According to HSE06, a N-on-O substitution neighboring an Ag-on-Zn substitution in ZnO (charge -1, spin 1/2, about C3v symmetry, nucleus: O with 3 Zn at 1.92 to 1.93 Å and 1 Ag at 2.25 Å, 3.59 Å from the atom with the most spin, mean of 3 alike) has a Fermi contact hyperfine coupling a_iso of ¹⁷O of -8.27 MHz, a ¹⁷O anisotropic HFCC A_aniso (A∥ = A_iso + 2A_aniso) of -5.10 MHz, an eQV_zz/h at the ¹⁷O nucleus of 1.56 MHz, a nuclear quadrupole coupling asymmetry η of 0.17, a net unpaired spin inside the atomic Voronoi polyhedron of 0.029 electrons and a l = 0 projected spin population in the atom's PAW sphere of 0.001 electrons.
According to HISS, Pt on Ge's site in rutile GeO2 [P42/mnm] (net spin 1 μB at charge +1 and 0 μB at charge 0) has a mass-weighted lattice relaxation ΔQ between the +1 and 0 charge states of 0.88 amu^½ Å and a maximum displacement of any atom between the q = +1 and q = 0 geometries of 0.06 angstrom.
At the B3LYP-D4/C-PCM level, the second transition state for In–P bond cleavage in In(OH)₂(H₂O)-PH₂ (InP cluster model) by HF in aqueous solution (2 further explicit waters, etchant at 1 mol/L, a path on which the metal first binds the new group; at this point: In-F forms and In-O breaks) shows an internuclear distance of the scissile In–P bond to the leaving group of 2.785 angstrom, an imaginary frequency (absolute value) of 115 cm-1, a length of the partially formed In-F bond of 2.586 angstrom and an angle between the forming bond and the leaving-group bond of 139 °.
At the r2SCAN+rVV10 level, In_4/Ge(100)-p(2×2), clean, asymmetric dimers (lowest form found, unreacted with the surface) (remark: this method missed its lab check; may include a change of the surface itself) shows a detachment energy of one atom to an isolated adatom of 0.35 eV.
According to harmonic transition-state theory on r2SCAN+rVV10//rev-vdW-DF2, the TaN(10-11) surface reaction CH₃O* → HCHO* + H* (ε phase, N-terminated slab) (remark: the same calculation in rev-vdW-DF2 missed its lab check on barriers) has a log10(k_1/s⁻¹), forward step, T = 200 °C of 1.4, a log10(k_1/s⁻¹), forward step, T = 300 °C of 3.3, a log10(k_1/s⁻¹), forward step, T = 400 °C of 4.7 and a lg(k_rev/s⁻¹) at 300 °C, site-normalised, unit coverages of -3.6.
According to RPBE on r2SCAN+rVV10 geometries, a shorted metal/Zn₀.₆₇Mg₀.₃₃O/metal structure ((0001)-oriented wurtzite film, Hf(0001) electrodes) (8 cation planes thick, ordered alloy with zigzag chains of the rarer cation, hcp Hf strained to fit the film, single domain) (remark: the same calculation in r2SCAN+rVV10 missed its lab check; an interface reacted; a band edge is near the Fermi level in r2SCAN+rVV10, so carriers may spill into the film; includes any change in the interface's bonding) has a change in electron Schottky barrier height on polarization reversal (P away from minus toward the electrode) of -0.15 eV.
At the rev-vdW-DF2 level, an ordered monolayer of the carboxylic acid C7HF5O2 (R-COOH → RCOO* + ½ H2, R = pentafluorophenyl) on bare Ir(111) surface (2.62 molecules per nm², 1 per cell) (remark: this kind of calculation missed its lab check) shows a z_max(molecules) − z_max(uncoated surface), excluding H atoms of 8.4 angstrom.
According to r2SCAN, an N dangling bond (backed by two Ga and one Al) with added F near the interface of SiO2 on the polar faces of Al0.25Ga0.75N (1.1 Å into the Al0.25Ga0.75N from interface 2, the N face, (000-1), of Al0.25Ga0.75N against SiO2) (remark: one site in one model; the site was built around H, so may be tight; a lower structure may be missing; the passivant doesn't stay bonded at the defect; the defect moves or rebonds away from this site; not checked against measurements) has a passivation energy ΔE_pass w.r.t. molecular F₂ at E_F − E_VBM = E_g/2 in Al₀.₂₅Ga₀.₇₅N (< 0 if exothermic) of -1.28 eV and a passivation energy ΔE_pass with HF as precursor and 1/2 H₂ as by-product (negative = exothermic), E_F at midgap of Al₀.₂₅Ga₀.₇₅N of 1.54 eV.
At the DD-r2SCAN level, Sc on Hf's site in HfO2 [Pca21] (net spin 2 μB at charge +1 and 1 μB at charge 0) (remark: the same atoms are lower as another defect; from an extrapolated curve; such barriers missed their lab check, and real ones can be far lower) shows a classical hole-capture energy barrier from the crossing of the configuration-coordinate curves, initial charge 0 of 0.01 eV and a hole capture barrier from Marcus theory (initial charge state 0) of 0.02 eV.
According to PBEsol ΔSCF on r2SCAN geometries, a H interstitial neighboring a Na-on-Ca substitution in α-CaF₂ (charge 0, atom: Ca with 8 F at 2.24 to 2.48 Å and 1 H at 2.31 Å, 2.3 Å from the defect) (remark: such values missed their lab check, which had only other elements) has a Ca 2p core-electron binding energy shift (ΔCEBE) relative to the pristine lattice of 0.20 eV.
At the r2SCAN level, cubic ZrN [Fm-3m] (in compression along [110], other stresses relaxed) (remark: past the first instability in r2SCAN) shows a true compressive stress at 22% compression of 121.0 GPa, a true compressive stress at 24% compression of 134.2 GPa, a true compressive stress at 26% compression of 144.0 GPa, a true compressive stress at 28% compression of 150.5 GPa, a true compressive stress at 28.5% compression of 149.0 GPa and a true compressive stress at 29% compression of 151.1 GPa.
According to ωB97M-V/C-PCM//B3LYP-D4, water-induced Si–C bond rupture in a low-κ organosilicate modeled as a Si(OH)₃-CH₃ cluster in aqueous solution (6 further explicit waters, in pure water, dissociative path) (remark: this method missed its lab check; the change with temperature is unreliable) has a log10 k (Eyring, per bond, k in s⁻¹, 80 °C, pure water) of -18.4 and a log10 k (Eyring, per bond, k in s⁻¹, 160 °C, pure water) of -14.4.
According to RPBE, a 6-atom Pd cluster on bare RuO2(110) (lowest form found, unreacted with the surface) (remark: the same calculation in r2SCAN+rVV10 missed its lab check; the slab's magnetism may be an artefact; this method wrongly makes the bulk metal magnetic) has a formation energy per atom with respect to bulk metal of 0.84 eV.
According to PBEsol on HSE06 geometries, a Cd-on-Mg substitution in MgO (charge +1, spin 1/2, about D2h symmetry, nucleus: Mg with 6 O at 2.06 to 2.15 Å, 2.15 Å from the atom with the most spin, mean of 4 alike) (remark: the isotropic part lacks core polarization) has a ²⁵Mg Fermi contact term a_iso of 0.95 MHz and a b(²⁵Mg) = (A∥ − a)/2 of 0.06 MHz.
Experimentally, GaP (F-43m) has a defect level above the valence band of 0.4 eV (for Co, acceptor, approximate) and a defect level below the conduction band of 0.33 eV (for Co, acceptor, one of two levels). According to HISS, a Co-on-Ga substitution in GaP (net spin 2 μB at charge 0 and 3 μB at charge -1) (remark: depends on the cell's size; this method missed its lab check) has a (0/−) level relative to the valence band maximum of 0.15 eV and a (0/−) level's depth below the conduction band minimum of 2.39 eV.
According to RPBE on r2SCAN geometries, vacancy-mediated Au diffusion in cubic NiSi₂ [Fm-3m] (on Si's site, paired with a vacancy of Si) (remark: the same calculation in r2SCAN missed its lab check) has a Q at fixed vacancy concentration of 1.34 eV.
At the HSE06 level, the O self-interstitial neighboring a Ga-on-In substitution in bixbyite In₂O₃ [Ia-3] (charge +1, spin 1/2, on the In site with 6 O at a mean 2.19 Å, about C1 symmetry, nucleus: In with 6 O at 2.13 to 2.24 Å, 4.7 Å from the atom with the most spin) (remark: the isotropic part lacks core polarization) shows an indium-115 isotropic HFC constant of -8.13 MHz and a ¹¹⁵In dipolar hyperfine coupling T (A∥ = A_iso + 2T) of 1.08 MHz.
At the HSE06 level, a F-on-O substitution neighboring an Al-on-Zr substitution in monoclinic ZrO₂ (charge +1, spin 1/2, on the O site with 3 Zr at a mean 2.09 Å, about C1 symmetry, nucleus: O with 3 Zr at 2.13 to 2.24 Å and 1 O at 2.38 Å, with the most spin) (remark: a lower, rearranged state exists) shows a Fermi contact hyperfine coupling a_iso of ¹⁷O of -56.3 MHz, a ¹⁷O anisotropic HFCC A_aniso (A∥ = A_iso + 2A_aniso) of -111 MHz, an eQV_zz/h at the ¹⁷O nucleus of -11.8 MHz, a nuclear quadrupole coupling asymmetry η of 0.01, a net unpaired spin inside the atomic Voronoi polyhedron of 0.717 electrons and a l = 0 projected spin population in the atom's PAW sphere of 0.012 electrons.
At the RPBE level, interfacial Ni in the Ir(111)/Al₂O₃(0001) coincidence interface (alpha polymorph of Al₂O₃, Al-terminated) (one solute atom per 0.77 nm², matched at 3:1 surface cells, rotated by 30°, Al2O3 strained by -1.1% and -1.1%) (remark: the same calculation in r2SCAN missed its lab check; an idealized interface, with no sites tried inside the Al2O3; the cell's two interfaces act on each other across the thin layer) shows a Rice-Wang embrittlement energy per solute atom, signed negative for embrittlers and positive for cohesion enhancers, solute ending up on the Ir fracture surface of 0.08 eV.
According to PBEsol at r2SCAN's lattice, a vacancy on the Y sublattice neighboring a N-on-O substitution in cubic Y₂O₃ [Ia-3] (charge +4, C1 symmetry, local vibrational mode: the 3rd highest of 6, mostly of atoms other than the defect's N) (remark: its lab check passed, but had no case like this) has a harmonic frequency of 1056 cm-1.
According to r2SCAN ΔSCF on HSE06 geometries, an O atom (bonded to 2 Si at 1.62 to 1.64 Å with an angle of 153°; 1.9 Å from the defect's centre; 1.0 Å into the amorphous SiO2 from the interface) at a Si vacancy (charge -1; spin moment 1 μB; 0.9 Å into the Si from the interface) in a stack of SiO₂/Si(111) (remark: atoms' shifts narrowly missed their lab check; one small model of the interface; the mean of any spin-split line; the carrier is trapped on other atoms nearby) has a ΔE_B(O 1s) relative to the same atom in the defect-free system of -0.24 eV.
According to optB88-vdW//rev-vdW-DF2, the reaction Ru(dmpd)2* + O* → Ru(dmpd)* + CH3C(CH2)CHC(CH3)CH2O* on Ru(0001) (dmpd: 2,4-dimethylpentadienyl) (remark: the same calculation in rev-vdW-DF2 missed its lab check; the path may rise further; only an estimate, as no saddle converged) has an E_act vs. separately adsorbed reactants of 0.26 eV.
According to r2SCAN+rVV10, polar orthorhombic (Pca21) HfO₂ with Y on 6.25% of the cation sites and compensating vacancies on 1.56% of the O sites (clamped to the polar phase's (111) plane at +1% biaxial strain, in its own lowest orientation, one quasi-random Hf30Y2O63 cell) (remark: not checked against measurements) has a minimum pseudocubic lattice parameter of 5.056 angstrom, a second-longest pseudocubic lattice parameter of 5.093 angstrom and a longest pseudocubic lattice parameter of 5.263 angstrom.
At the HSE06 on r2SCAN+rVV10 geometries level, a bilayer of H-MoSeTe (Se-Mo-Te from the bottom) in AbA CbC stacking (sites lettered from the bottom, anions in capitals) (remark: not checked against measurements) shows a calculated band gap of 1.05 eV.